PBEsol+DMFT predicts that Na₆CrS₄ (space group No. 186) has a largest persistent d-electron local moment in the paramagnet of 3.857 Bohr magnetons and a highest instantaneous on-site magnetic moment of the d electrons of 3.961 Bohr magnetons. PBEsol+DMFT predicts that Mn₂TiS₄ (space group No. 8) (-1.6% (001) biaxial strain) has a largest persistent d-electron local moment in the paramagnet of 4.308 Bohr magnetons and a highest instantaneous on-site magnetic moment of the d electrons of 4.376 Bohr magnetons.